First-principles data

Hf2PdH2 (space group #139) was studied in r²SCAN, where its interband ε2 (0.5 eV) equals 42, its interband ε2 (0.75 eV) equals 31, its interband ε2 (1 eV) equals 22, its interband ε2 (1.25 eV) equals 19, its interband ε2 (1.5 eV) equals 11 and its interband ε2 (2 eV) equals 9.0.
Within r²SCAN, LiRuSn4 (space group I4/mcm) is found to have an interband ε2 (0.5 eV) of 31, an interband ε2 (0.75 eV) of 19, an interband ε2 (1 eV) of 16, an interband ε2 (1.25 eV) of 22, an interband ε2 (1.5 eV) of 24 and an interband ε2 (2 eV) of 23.
Within r²SCAN, Cu4Au3Ga2 (space group C2/m) is found to have an interband ε2 (3 eV) of 10 and an interband ε2 (5 eV) of 5.6.
Within r2SCAN+rVV10, BaAu4SnSb2 (space group #123) is found to have an interband ε2 (3 eV) of 11 and an interband ε2 (5 eV) of 5.6.